Q: What does DFT-PBEsol give for α-ZnP2 ((001) plane strained biaxially by +3%, remaining dimensions unchanged)?
A: The energy relative to the unstrained structure is 18.28 meV/atom and the average in-plane stress (tensile positive) is 4.740 GPa.

Q: What does N12 give for Zr3AgAu5Al3 in Imm2?
A: The calculated electronic band gap is 0.00 eV.

Q: What does DFT-PBEsol give for Ca6ZrSe8 in Fm-3m (-2.4% biaxial strain in the (111) plane)?
A: The cell volume per atom is 25.5 Å3/atom.

Task: estimate the DFT-r2SCAN result for K2PdBr4 in I4/mmm.
Answer: lowest zone-center optical phonon frequency (negative if imaginary) 43.06 cm-1, average ε∞ 3.022 and n_avg (long-wavelength limit, mean over directions) 1.738

Task: estimate the r2SCAN+SOC result for Ru5Al in P-62m.
Answer: density of electronic states g(E) within roughly 0.2 eV on either side of the Fermi level 1.213 states/eV per atom

Q: What does DFT (LDA) give for IrPt3Sn8 in Pm-3m (remark: doubtful: it includes the strain energy of another functional's geometry)?
A: The E_form is -0.43 eV atom⁻¹.

Q: What does HISS give for HfPdCuIn in F-43m?
A: The calculated electronic band gap is 0.00 eV.

Task: estimate the DFT-r2SCAN result for ordered Cd0.2Hg0.4Zn0.4Se in I-4m2 ((001)-plane biaxial strain: -2%).
Answer: lowest zone-center optical phonon frequency (negative if imaginary) 17.36 cm-1

Q: What does v2-sregTM give for LiPr2Se3H in Immm?
A: The net magnetic moment μ is 0.57 μB/atom.

Task: estimate the DFT-HSE06 result for Sc2Y3AlN6 in Cmmm.
Answer: cell volume per atom 12.6 Å3/atom

Q: What does PET-OMat-S (machine-learned potential) give for ordered CuGa0.5Al0.5Se0.5S1.5 in P1?
A: The transverse elastic wave velocity in the polycrystal is 2.820 km s⁻¹ and the Debye temperature from elastic constants is 347.4 K.

Q: What does DFT-PBEsol give for L12 TiCo3 in Pm-3m (+1.5% biaxial strain in the (001) plane)?
A: The calculated electronic band gap is 0.00 eV.

Q: What does DFT (LDA) give for TeS2 in C2 (pressure: 3 GPa)?
A: The calculated minimum direct band gap is 0.906 eV.

Q: What does DFT-PBEsol give for TaNb2W3 in P2/m?
A: The cell volume per atom is 16.4 Å3/atom.

Task: estimate the DFT-r2SCAN result for GaAl2N2As in I-4m2.
Answer: lattice parameter a 3.423 Å, cell parameter along the c axis 14.47 Å, ρ 4.440 g/cm3 and mean nearest-neighbour (NN) spacing 2.037 Å

Task: estimate the r2SCAN-L result for NbCd3 in Pm-3m.
Answer: density of electronic states g(E) within roughly 0.2 eV on either side of the Fermi level 0.458 states/eV per atom and average band velocity magnitude at EF 4.478 10⁵ m/s

Q: What does DFT-HSE06 give for ordered VW0.5Mo0.5 in Fm-3m (pressure: 6 GPa)?
A: The density of electronic states g(E) within roughly 0.2 eV on either side of the Fermi level is 0.601 states/eV per atom and the average band velocity magnitude at EF is 7.327 10⁵ m/s.

Task: estimate the rVV10 result for Zr3S2Se4 in P-3m1.
Answer: E_form -1.44 eV atom⁻¹

Q: What does PET-OMat-S (machine-learned potential) give for MgYZn2In in I-4m2?
A: The cell volume per atom is 21.3 Å3/atom.

Task: estimate the DFT-r2SCAN result for HfRhBi in F-43m.
Answer: calculated minimum direct band gap 0.520 eV

Task: estimate the TPSSh result for SrSnO3 in Pm-3m (pressure: 10 GPa).
Answer: calculated electronic band gap 3.19 eV
Measurements on SrSnO3 (Pnma) at ambient pressure find a band gap of 4.16 eV.

Task: estimate the DFT-HSE06 result for Zn5CdS4Te2 in Cm.
Answer: ρ 4.839 g/cm3, mean nearest-neighbour (NN) spacing 2.416 Å, lattice parameter a 6.985 Å, b-axis lattice constant 12.26 Å, cell parameter along the c axis 6.985 Å and angle β between the conventional lattice vectors a and c 109.2 °

Task: estimate the B1WC result for Cd3InAlS6 in R3m (on the lattice of Zn3InAlS6).
Answer: calculated electronic band gap 0.94 eV

Q: What does DFT-r2SCAN give for B7PSb6 in I-4m2?
A: The cell volume per atom is 17.1 Å3/atom.